DFT results

r2SCAN+rVV10 on rescaled r2SCAN geometries gives He_i in TiAl3 in I4/mmm, No. 139 (at 1 bar He, assuming no compound formation) (remark: not checked against measurements) a log₁₀ solubility of He (He/host atomic ratio) at 100 °C of -54.3, a log₁₀ solubility of He (He/host atomic ratio) at 400 °C of -33.1 and a log₁₀ solubility of He (He/host atomic ratio) at 800 °C of -23.2.
HSE06+D3(BJ)//r2SCAN+rVV10 predicts that a lone Zn adatom on an octahedrally coordinated (1T) PtSe2 monolayer (unreacted on the surface) (remark: the same calculation in r2SCAN+rVV10 missed its lab check) has an energy required to remove the adatom from the surface to vacuum as a free atom of 0.33 eV.
DFT-PBEsol predicts that the He interstitial at a ⟨100⟩ edge dislocation in Mo in Im-3m, No. 229 (b = ⟨100⟩, ξ ∥ ⟨011⟩, (011) glide plane, defect repeated periodically every 8.9 Å along the line) has a nearest-neighbor distance of He at the dislocation core of 1.82 angstrom, a Löwdin charge on He at the dislocation core of 0.16 e, a lowest-energy site to core center distance of 0.9 angstrom and a Voronoi excess volume of its most favourable core site before segregation of 13.5 %.
DFT-r2SCAN gives an O atom (bonded to 2 Ga and 1 Zn; 2.85 Å from the defect) at an O vacancy holding one H (charge +1; as H on metal; the missing O was bonded to 3 Ga; nearest metals Ga at 1.7 Å, Ga at 2.1 Å, Ga at 3.0 Å, Ga at 3.0 Å and Zn at 3.1 Å) in a-Ga-Zn-O (cation ratio Ga:Zn = 2:1) (remark: such values missed their lab check; a learned potential made the glass) a ¹⁷O quadrupole coupling C_Q (eQV_zz/h) of -4.65 MHz and a η_Q of 0.67.
rev-vdW-DF2 predicts that an ordered monolayer of the aminosilane C15H35NSi (O-H* + R-SiMe2(NMe2) → O-SiMe2R* + HNMe2, R = undecyl) on 4H-SiC (0001) bearing a single OH on each uppermost Si atom (3.05 molecules/nm², 1 per cell) (remark: not checked against measurements; on the hexagonally stacked one of this polytype's two terraces; the reference surface relaxed to a lower form) has a ΔE_rxn per molecule (vs uncoated surface + gas, negative if favourable) of -0.81 eV and a ΔE_rxn per unit area (vs uncoated surface + gas, negative if exothermic) of -2.5 eV/nm².
rev-vdW-DF2 predicts that atomic Cl adsorbed on Si-terminated CoSi2(111) precovered with 1.3 iPr-amd per nm² (1.49 nm² cell, iPr-amd: N,N'-diisopropylacetamidinate) (remark: this method missed its lab check on clean surfaces) has an adsorption energy E_ads (negative = bound) of -3.39 eV.
r2SCAN+rVV10 predicts that the band of the antisymmetric stretch of H bonded to Ru and Si (mixed with the bend of SiH bonded to three Ru; symmetric stretch of H bonded to Ru and Si; one mode per cell) at the reacting site before the step SiH3* → SiH2* + H* (earlier: SiH4 dissociates at its bond to H) on bare Ru(0001) (1.0 nm² cell) (remark: not checked against measurements; other bonds also changed, which the equation doesn't show) has an infrared band strength per cell for out-of-plane polarisation of 4.9 km/mol.
DD-RSH-CAM predicts that Li on Al's site in Ga3AlP4 in P-43m (an ordered alloy) (remark: a charge may not be stable; a further charge may be stable) has a highest stable charge state of 4 e.
rev-vdW-DF2 predicts that atomic H on the Si/Ti-terminated C54-TiSi2(131) surface (Miller indices for a < b < c, hydrogen at 1.4 atoms/nm², most favourable site) has a largest atomic displacement in the host lattice of 0.16 angstrom and a host deformation energy of 0.19 eV.
r2SCAN+rVV10 predicts that wurtzite GaN with Mg on 16.7% of the cation sites and Sn on 16.7% of the cation sites (stress-free, one quasi-random Ga32Mg8Sn8N48 cell) (remark: not checked against measurements) has a stiffened longitudinal acoustic velocity along c of 7.53 km s⁻¹.
DFT-r2SCAN gives lanthanum interstitial in amorphous HfO2 (q = +3, cell-to-cell mean) (remark: a learned potential made the glass) a Bader charge of La at the migration saddle point of 2.06 e, a net spin moment at the migration saddle point of 0.0 μ_B, a nearest-neighbour distance of La at the migration saddle point of 2.17 angstrom and a strain energy of the amorphous host at the migration saddle point of 8.37 eV.
DFT-HSE06 gives the Si_Ge–F_O center in hexagonal GeO2 (charge 0, spin 1/2, about C1 symmetry, nucleus: O with 1 Si at 1.62 Å and 1 Ge at 1.75 Å, 3.49 Å from the atom with the most spin) (remark: this charge is never the stable one) an atomic p spin population ρ_p (PAW sphere) of 0.002 electrons.
r2SCAN+rVV10 gives the band of the Si-O stretch of OH bonded to Si (mixed with the motion of the slab's own bonds; one mode per cell) at the reacting site before the step O-HfCl3* + MeOH → O-HfCl2(OMe)* + HCl (earlier: HfCl4 binds at O-H and loses Cl as HCl) on α-cristobalite SiO2(101) with 4.9 single silanols per nm² (1.6 nm² cell) (remark: such values missed their lab check in r2SCAN+rVV10) a wave number (harmonic) of 967 1/cm and a harmonic frequency ω of the deuterated analog (D for H) of 944 1/cm.
TASK predicts that a Ge vacancy (V_Ge) near the interface of a coherent Si0.5Ge0.5 film on Si(001) (2.1-Å depth into Si0.5Ge0.5 relative to interface 1, bonded to 4 Si atoms) (remark: one site in one model; a nearby site is lower; a lower state of another sort isn't counted; not converged with the cell's size; the same calculation in HSE06 missed its lab check) has an ε(-1/-2) − E_VBM, Si0.5Ge0.5 of 0.17 eV.
RPBE ΔSCF on r2SCAN+rVV10 geometries gives a C atom (bonded to 3 H and C; one of 2 alike) of intact adsorbed iPrOH on bare TiN(100) surface (adsorbate coverage of 0.86 per nm²) (remark: not checked against measurements; the hole is probably overscreened in this small cell) a core-level C 1s binding-energy shift (relative to C bonded to 3 H and C in gaseous iPrOH, a mean over 2 such atoms, after adding the adsorbate-free surface's work function) of -1.70 eV.
LAK on r2SCAN geometries predicts that an In atom (bonded to 6 O; 2.65 Å from the defect) at interstitial H (charge +1; as a hydroxyl; nearest metals In at 2.5 Å, In at 2.7 Å, In at 2.8 Å, Zn at 2.9 Å and Zn at 3.1 Å) in amorphous multicomponent oxide with In, Ga and Zn cations in a mole ratio of 2:1:3 (remark: such values missed their lab check, which had only other elements; a learned potential made the glass) has a nuclear quadrupole interaction constant C_Q(¹¹⁵In) of 339 MHz.
DFT-HSE06 predicts that Be_Zr in HfZrO4 in Cmmm, No. 65 (Δμ_i = 0 for all elements, relative to the elemental phases) (remark: a hybrid suits this metal reservoir poorly; not checked against measurements) has a formation energy with the Fermi level at midgap of 5.79 eV, a stable charge state q at midgap E_F of -2 e, a ΔE_f(q = +3) with the Fermi energy at the VBM of 5.36 eV, a ΔE_f(q = +2) with the Fermi energy at the VBM of 6.16 eV and a ΔE_f(q = -2) with the Fermi energy at the VBM of 11.14 eV.
r2SCAN molecular dynamics predicts that the recoil ejection of WH from the surface of initially clean W(110) with 21.2 H atoms added per nm² (WH with its shared ligands kicked outward normal to the surface, its W bonded to 10 surface W and 3 surface H atoms, its H atoms making 1 bonds to surface W, W 1.21 Å under the uppermost atom, 0.85 nm², 0 K, one run at 10.95 eV recoil, fragment being the kicked atoms carrying any ligands that held on, minus any that split away) has a total on-site magnetic moment of the departing fragment's atoms at 16.19 fs of 0.00 μ_B, a total on-site magnetic moment of the departing fragment's atoms at 33.79 fs of 1.34 μ_B, a total on-site magnetic moment of the departing fragment's atoms at 51.39 fs of 2.57 μ_B, a total on-site magnetic moment of the departing fragment's atoms at 73.39 fs of 3.03 μ_B, a total on-site magnetic moment of the departing fragment's atoms at 97.59 fs of 3.05 μ_B and a total on-site magnetic moment of the departing fragment's atoms at 134.99 fs of 2.47 μ_B.
PBEsol on HSE06 geometries gives the Fe_Ga–Ca_Ga center in GaN (charge +1, spin 5/2, about Cs symmetry, nucleus: Ga with 4 N at 1.91 to 1.96 Å, 3.23 Å from the atom with the most spin, mean of 2 alike) (remark: the ground state is unsure; not a gapped ground state in this method) a C_Q(⁶⁹Ga) of -14.8 MHz and a Voronoi atomic spin population ρ of 0.022 electrons.
PBEsol on r2SCAN geometries gives diffusion of interstitial Au in Mo2C in Pbcn, No. 60 (setting with a shortest and b longest) (remark: not checked against measurements) a diffusion barrier along [001] of 0.70 eV, an upper bound on E_m for in-plane migration in (010) of 2.29 eV, an E_m (3D), upper bound of 2.44 eV and a solution energy at the highest saddle point, relative to bulk Au of 7.58 eV.
HSE06 on r2SCAN geometries gives an In atom (bonded to 6 O; 3.90 Å from the defect) at an O vacancy holding one H (charge -1; as H on metal; the missing O was bonded to 1 In and 2 Ga; nearest metals Ga at 1.6 Å, In at 1.7 Å, Ga at 2.1 Å, In at 3.5 Å and In at 3.6 Å) in amorphous multicomponent oxide with In, Ga and Zn cations in a mole ratio of 4:1:1 (remark: such values missed their lab check, which had only other elements; a learned potential made the glass; it may ionize in a larger cell; metals trap two of the electrons, and in HSE06 such forms are almost never as stable as charge +1) a nuclear quadrupole interaction constant C_Q(¹¹⁵In) of -225 MHz.
rev-vdW-DF2 gives an ordered monolayer of the thiol C12H10S (R-SH → RS* + ½ H2, R = biphenyl-4-yl) on bare Ta(110) (5.21 molecules per nm², 2 per cell) (remark: not checked against measurements) a ΔE_rxn per molecule (vs uncoated surface + gas, negative if favourable) of -3.11 eV, a ΔE_rxn per unit area (vs uncoated surface + gas, negative if exothermic) of -16.2 eV/nm² and a substrate workfunction (WF) before SAM deposition of 5.02 eV.
r2SCAN on HSE06 geometries gives the Ti_Hf–Mg_Hf center in HfO2 in Pca21, No. 29 (charge -1, spin 1/2, about C1 symmetry, nucleus: Hf with 7 O at 2.02 to 2.25 Å, 2.25 Å from the atom with the most spin) (remark: this charge is never the stable one; the electron may be partly the host's own) a Voronoi atomic spin population ρ of -0.010 electrons.
DD-r2SCAN predicts that Se on Ge's site in diamond-cubic Ge in Fd-3m (in its lowest form at each charge) has an elastic dipole P at charge +2, Fermi level at the valence band maximum, with P_ij = P δ_ij (positive for expansion of the host) of 4.7 eV.